{"compound": "amorphous SiO2 surface model (OH coverage = 4.1 nm⁻²)", "system": "band of the antisymmetric C-H stretch of CH3 bonded to O (4 modes per cell) at the reacting site after the step O-H* + Si(nPr)(OMe)3 → O-Si(nPr)(OMe)2* + MeOH, 1.5 nm² cell", "method": "r2SCAN+rVV10", "remark": "such values missed their lab check in r2SCAN+rVV10; one small patch, and a learned potential made the glass; the product may have lower forms", "minimum harmonic wavenumber among the band's modes [cm⁻¹]": 3085, "highest harmonic frequency in the band [cm⁻¹]": 3143}
{"compound": "hydroxylated anatase TiO2(001) with 4.7 singly coordinated OH per nm², after adsorbing 0.8 HF per nm²", "system": "1.28 nm² cell", "method": "r2SCAN+rVV10", "remark": "a rebuilt layer, which a real surface needn't reach", "number of broken back bonds per cell": 1}
{"compound": "4H-silicon carbide", "system": "Rh incorporated on the Si sublattice, on the hexagonal site of Si, net spin 2 μB at charge -1 and 3 μB at charge -2", "method": "r2SCAN meta-GGA", "remark": "this method missed its lab check", "ε(-1/-2) − Ev [eV]": 2.32, "Ec − ε(-1/-2) [eV]": 0.29}
{"compound": "AlMe2Cl on clean Ni(100)", "system": "coverage 1.04 per nm², intact", "method": "r2SCAN+rVV10", "remark": "this method missed its lab check; at best metastable, as a reacted form is lower in r2SCAN+rVV10", "adsorption energy referenced to half a gas-phase [AlMe2Cl]2 molecule [eV]": -1.43}
{"compound": "clean Si(001)-2x1", "system": "reaction BH3(g) → BH2* + H* (dissociative adsorption; BH2 goes to the As atom and H to the Si atom) at the two atoms of one dimer (bare Si and bare As), 2.36 nm² cell", "method": "r2SCAN+rVV10", "remark": "not checked against measurements", "reaction energy at the most stable site found, from separated reactants to product [eV]": -1.15}
{"compound": "polar o-phase (Pca21) ZrO2 (111) film with 5 layers of metal ions and vacuum on both sides", "system": "polar axis c, with 1 × (3 O replaced by 2 N) on each face per 46 Å² cell", "method": "one-shot HSE06 on r2SCAN+rVV10 orbitals and geometries", "remark": "not checked against measurements; it may have no barrier to the lower form; only metastable; the k-mesh can miss a band edge", "ionization energy (IE) of the surface toward which the polarization points [eV]": 6.82, "E_vac − E_VBM at the negative polar surface [eV]": 6.65, "electron affinity (positive polarization face) [eV]": 2.28, "electron affinity χ of the negatively poled surface [eV]": 2.11, "calculated band-gap energy (counting any surface states) [eV]": 4.54}
{"compound": "hafnon (hafnium silicate)", "system": "N incorporated on the O sublattice next to the H interstitial, charge -1, spin 1/2, about C1 symmetry, nucleus: O with 1 Si at 1.61 Å and 2 Hf at 2.18 to 2.19 Å, 2.19 Å from the atom with the most spin", "method": "DD-PBE0 on HSE06 geometries", "remark": "this charge is never the stable one; the sign means little, as η is near 1", "¹⁷O quadrupole coupling constant [MHz]": -2.73}
{"compound": "gaseous Ge(CH2tBu)Cl3", "system": "name: trichloro(neopentyl)germane", "method": "ωB97X-D3(BJ)", "Hirshfeld charge on Ge [e]": 0.42, "Hirshfeld charge on the neopentyl ligand [e]": 0.01, "lowest Cl Hirshfeld atomic charge [e]": -0.15, "most positive Hirshfeld charge on a single Cl atom [e]": -0.13}
{"compound": "slab model of the antipolar orthorhombic Pbca HfO2 (001) surface (free-standing, 6 cation layers)", "system": "indexed on a 10.0 × 5.2 × 5.0 Å cell, with 2 H2O taken up on each face per 52 Å² cell", "method": "r2SCAN+rVV10", "remark": "not checked against measurements", "energy above the monoclinic bulk (space group P21/c), with H2O referenced to the free molecule at 0 K [meV per cation]": 296.1, "ΔE_bulk of the parent phase relative to the m-phase (P21/c) [meV per cation]": 24.0}
{"compound": "gas-phase reaction Al(OiPr)3 + H2S → Al(OiPr)2(SH) + iPrOH", "method": "r2SCAN-D4//PBE0-D3(BJ)", "remark": "not checked against measurements", "molar enthalpy of reaction, Δ_rH_m, at 298 K [kJ/mol]": 25.7}
{"compound": "low-density amorphous InGaZnO4 (5.53 g/cm³)", "system": "O atom (neighbours In at 2.07 Å (which has 6 O), In at 2.10 Å (5 O), In at 2.12 Å (5 O); 2.43 Å from the defect) at an O vacancy (charge +2; the missing O was bonded to 2 In, 1 Ga and 1 Zn; nearest metals Zn at 2.2 Å, In at 2.5 Å, In at 2.6 Å, Ga at 3.0 Å and Ga at 3.3 Å)", "method": "LAK on r2SCAN geometries", "remark": "such values missed their lab check; a learned potential made the glass; includes a lasting rearrangement of the glass", "¹⁷O quadrupole coupling constant (C_Q) [MHz]": 3.10, "ηQ": 0.54}
{"compound": "Co/W2N(001) (single adatom, clean surface, tetragonal β-Mo2N structure type)", "method": "transition-state theory on r2SCAN+rVV10 with rev-vdW-DF2's prefactor", "remark": "this method missed its lab check on barriers; the adatom is metastable, as it's lower once it enters or rearranges the surface; the slab's magnetism may be an artefact; the surface is metastable, as it has a lower form", "Γ_hop per path in the easiest direction at 25 °C [s⁻¹]": 0.0011, "Γ_hop per path in the easiest direction at 100 °C [s⁻¹]": 1.4, "Γ_hop per path in the easiest direction at 250 °C [s⁻¹]": 5000, "Γ_hop per path in the easiest direction at 400 °C [s⁻¹]": 470000}
{"compound": "layered hexagonal AlN doped with 16.7 cat% Sb, held flat", "system": "stress-free, one quasi-random Al40Sb8N48 cell", "method": "r2SCAN+rVV10", "mean net Bader charge of Al [e]": 2.51, "mean net Bader charge of Sb [e]": 1.55, "mean net Bader charge of N [e]": -2.35}
{"compound": "β-Si3N4", "space_group": "P63/m", "system": "Si on N's site, charge -1, on the N site with 3 Si at 1.73 to 1.74 Å, atom: Si with 3 Si at 2.12 to 2.17 Å, part of the defect", "method": "r2SCAN meta-GGA", "ground-state Bader charge of Si [e]": 0.96, "change in Si Bader charge relative to the perfect crystal [e]": -2.12}
{"compound": "amorphous-phase Sc2O3", "system": "reaction Sc-O + H2O → Sc-OH + H-O of one molecule with one Sc-O bond, at one 2.14 Å bond picked as typical, with the attacked Sc bonded to 6 O, and the leaving O to 4 Sc at angles of 97°, 98° and 118° to the bond, at the transition state", "method": "r2SCAN+rVV10", "remark": "a learned potential made the glass; other bonds change too; the attacked bond doesn't fully break", "leaving-group distance d(Sc–O_lg) at the attacked Sc [angstrom]": 2.39, "distance between the attacked Sc and the O of the molecule [angstrom]": 2.20, "distance between the attacking molecule's oxygen and the transferring hydrogen [angstrom]": 1.30, "d(O_leaving–H_transferred) [angstrom]": 1.09}
{"compound": "wurtzite zinc oxide", "space_group": "P6_3mc, No. 186", "system": "N interstitial, net spin 1 μB at charge +2 and 2 μB at charge +1, in a metastable form at charge +2", "method": "DD-r2SCAN + one-dimensional multiphonon theory with HSE06 coupling", "remark": "one charge is never the lowest (negative U); other routes probably dominate; such values missed their lab check badly, and real capture can be far faster", "hole-capture cross section of the +1 charge state at 300 K, direct multiphonon process [cm²]": 8e-24}